At the r²SCAN level, a sheet of TaNb3S8 shows an energy of formation of -1.21 eV per atom.

At the MS2 level, a free-standing 2D crystal of Al3In2GaSe6 (remark: doubtful: it includes the strain energy of another functional's geometry) shows an energy of formation of -0.68 eV per atom.

According to r²SCAN, a sheet of 1T-TiSSe [P3m1] (1 layer) (remark: doubtful: it includes the strain energy of another functional's geometry) has an energy of formation of -1.40 eV per atom.

At the r²SCAN level, Li2SnF6 [P-31m] shows an energy of formation of -2.99 eV per atom.

According to RPBE, ZrPbGeSiO8 [I-4] (remark: doubtful: it includes the strain energy of another functional's geometry) has an energy of formation of -1.81 eV per atom.

According to PW91, IrCoSi2 [P2_1] (remark: doubtful: it includes the strain energy of another functional's geometry) has an energy of formation of -0.53 eV per atom.

According to PBE+D2, VAsBr [P3m1] (remark: doubtful: it includes the strain energy of another functional's geometry) has an energy of formation of -0.37 eV per atom.

At the PET-OMat-S+D3(BJ) (machine-learned potential) level, InGaS2 [R3m] shows an energy of formation of -0.63 eV per atom.